Calculated properties

compound & system & method & remark & result \\
\hline
(0001) surface of β-Si3N4 covered with NH2 (6.0 nm⁻²) and NH (6.0 nm⁻²) & reaction N-H* + Pt(MeCp)Me3 → N-Pt(MeCp)Me2* + CH4 (first ligand exchange), simulation cell of area 1.50 nm² & transition-state theory on HSE06-D3(BJ)//r2SCAN+rVV10 with a ωB97M-V cluster correction & r2SCAN+rVV10 missed its lab check on barriers & decadic logarithm of the unimolecular rate constant (s⁻¹) for reaction of the adsorbed complex at 100 °C -18.4; decadic logarithm of the unimolecular rate constant (s⁻¹) for reaction of the adsorbed complex at 200 °C -11.8; decadic logarithm of the unimolecular rate constant (s⁻¹) for reaction of the adsorbed complex at 300 °C -7.6; decadic logarithm of the unimolecular rate constant (s⁻¹) for reaction of the adsorbed complex at 400 °C -4.6 \\
α-cristobalite SiO2(101) with 4.9 Q3 silanols (single Si-OH) per nm² & reaction O-Ni(C5H5)* + H2S → O-Ni(SH)* + CpH (co-reactant's ligand exchange; following O-H* + NiCp2 → O-Ni(C5H5)* + CpH; the grafted Ni is bonded to one O of the surface), surface supercell of 1.63 nm² & transition-state theory on ωB97M-V//r2SCAN+rVV10 & r2SCAN+rVV10 missed its lab check on barriers; a spin crossing wasn't calculated & log k (base 10, s⁻¹) referenced to the adsorbed state, T = 300 °C -0.1; log k (base 10, s⁻¹) referenced to the adsorbed state, T = 400 °C 1.8 \\
bare wurtzite ZnO(10-10) & reaction SiH(NMe2)3 → SiH(NMe2)2* + NMe2* (dissociative adsorption), 1.34 nm² cell & transition-state theory on r2SCAN+rVV10 & this method missed its lab check on barriers; a lower path may exist; crowded by its periodic images; the saddle may be that of another motion & log k (base 10, s⁻¹) referenced to the adsorbed state, T = 100 °C 8.3; log k (base 10, s⁻¹) referenced to the adsorbed state, T = 200 °C 9.3; log k (base 10, s⁻¹) referenced to the adsorbed state, T = 300 °C 9.9; log k (base 10, s⁻¹) referenced to the adsorbed state, T = 400 °C 10.4 \\
hydroxyl-terminated α-Al2O3(0001), 15.3 bridging OH per nm² & reaction (O)2Al(OiPr)* + H2O → (O)2Al(OH)* + iPrOH (co-reactant's ligand exchange; following O-H* + AlMe2(OiPr) → O-AlMe(OiPr)* + CH4 and then O-H* + O-AlMe(OiPr)* → (O)2Al(OiPr)* + CH4; the grafted Al is bonded to two O and one OH of the surface), surface supercell of 1.37 nm² & transition-state theory on ωB97M-V//r2SCAN+rVV10 & r2SCAN+rVV10 missed its lab check on barriers; the products lie above the transition state & log k (base 10, s⁻¹) referenced to the adsorbed state, T = 300 °C 5.6; log k (base 10, s⁻¹) referenced to the adsorbed state, T = 400 °C 6.6 \\
hydroxylated hexagonal La2O3(0001) surface with 10.0 OH/nm² & reaction O-H* + O-AlMe(OiPr)* → (O)2Al(OiPr)* + CH4 (later ligand exchange; following O-H* + AlMe2(OiPr) → O-AlMe(OiPr)* + CH4; the grafted Al is bonded to one O and one OH of the surface), surface supercell of 1.20 nm² & transition-state theory on r2SCAN+rVV10 & this method missed its lab check on barriers; may be largely strain & common logarithm of the reaction rate constant over the barrier (s⁻¹) at T = 100 °C -6.0; common logarithm of the reaction rate constant over the barrier (s⁻¹) at T = 200 °C -2.0; common logarithm of the reaction rate constant over the barrier (s⁻¹) at T = 300 °C 0.6; common logarithm of the reaction rate constant over the barrier (s⁻¹) at T = 400 °C 2.4 \\
Si(100)-(2×1) fully terminated by H–Si–Si–OH dimers, all oriented the same way along the row & reaction O-H* + O-SiH3* → (O)2SiH2* + H2 (later ligand exchange; following O-H* + SiH3(NiPr2) → O-SiH3* + HNiPr2; the grafted Si is bonded to one O of the surface), simulation cell of area 1.18 nm² & transition-state theory on HSE06-D3(BJ)//r2SCAN+rVV10 with a CCSD(T) cluster correction & r2SCAN+rVV10 missed its lab check on barriers; may be largely strain & decadic logarithm of the unimolecular rate constant in s⁻¹ for barrier crossing at 100 °C -12.2; decadic logarithm of the unimolecular rate constant in s⁻¹ for barrier crossing at 200 °C -7.3; decadic logarithm of the unimolecular rate constant in s⁻¹ for barrier crossing at 300 °C -4.1; decadic logarithm of the unimolecular rate constant in s⁻¹ for barrier crossing at 400 °C -1.8 \\
clean anatase-TiO2(101) & reaction AlMe2(OiPr) → AlMe(OiPr)* + Me* (dissociative adsorption), simulation cell of area 1.16 nm² & transition-state theory on r2SCAN+rVV10 & this method missed its lab check on barriers; a lower path may exist & decadic logarithm of the unimolecular rate constant (s⁻¹) for reaction of the adsorbed complex at 100 °C 2.8; decadic logarithm of the unimolecular rate constant (s⁻¹) for reaction of the adsorbed complex at 200 °C 5.1; decadic logarithm of the unimolecular rate constant (s⁻¹) for reaction of the adsorbed complex at 300 °C 6.6; decadic logarithm of the unimolecular rate constant (s⁻¹) for reaction of the adsorbed complex at 400 °C 7.6 \\
Ge(100)-(2×1), with one OH and one H on each dimer, and every OH on the same side of the row & reaction O-H* + Si2Cl6 → O-Si(SiCl3)Cl2* + HCl (first ligand exchange; SiCl3 = trichlorosilyl), 1.28 nm² cell & transition-state theory on r2SCAN+rVV10 & this method missed its lab check on barriers; a barrierless path may exist; a lower path may exist & log k (base 10, s⁻¹) referenced to the adsorbed state, T = 400 °C 10.1 \\
amorphous InGaZnO4 with a surface OH density of 6.9 nm⁻² & reaction O-InEt2* + H2O → O-InEt(OH)* + C2H6 (co-reactant's ligand exchange; following O-H* + InEt3 → O-InEt2* + C2H6; the grafted In is bonded to two O of the surface), simulation cell of area 1.16 nm² & transition-state theory on RPBE//r2SCAN+rVV10 & r2SCAN+rVV10 missed its lab check on barriers; one patch of a glass that a learned potential made; other bonds change too; the barrier may be largely the molecule's release from another site & decadic logarithm of the unimolecular rate constant (s⁻¹) for reaction of the adsorbed complex at 300 °C 0.6; decadic logarithm of the unimolecular rate constant (s⁻¹) for reaction of the adsorbed complex at 400 °C 2.3 \\
clean Si(001)-(2×1) apart from the reaction site & reaction CH3* + H* → CH4(g) (recombinative desorption) at facing atoms of two dimer rows (Ge-CH3 and Ge-H), surface supercell of 2.36 nm² & transition-state theory on rev-vdW-DF2//r2SCAN+rVV10 & r2SCAN+rVV10 missed its lab check on barriers; a bare dimer is flat rather than buckled in some state; a state with two lone dangling bonds may have a lower, spin-polarized form & common logarithm of the reaction rate constant over the barrier (s⁻¹) at T = 400 °C -1.2; common logarithm of the reaction rate constant over the barrier (s⁻¹) at T = 600 °C 2.1; common logarithm of the reaction rate constant over the barrier (s⁻¹) at T = 800 °C 4.2; common logarithm of the reaction rate constant over the barrier (s⁻¹) at T = 1000 °C 5.6 \\
Al0.5Ga0.5N(0001) otherwise covered with H & reaction CH3* + H* → CH4(g) (recombinative desorption) at two neighbouring top atoms (Ga-CH3 and Ga-H), 0.75 ML H (per top-layer atom), cell area 1.02 nm² & transition-state theory on HSE06-D3(BJ)//r2SCAN+rVV10 & r2SCAN+rVV10 missed its lab check on barriers; one random arrangement of the alloy & decadic logarithm of the unimolecular rate constant in s⁻¹ for barrier crossing at 700 °C 0.2; decadic logarithm of the unimolecular rate constant in s⁻¹ for barrier crossing at 900 °C 2.4; decadic logarithm of the unimolecular rate constant in s⁻¹ for barrier crossing at 1100 °C 4.0 \\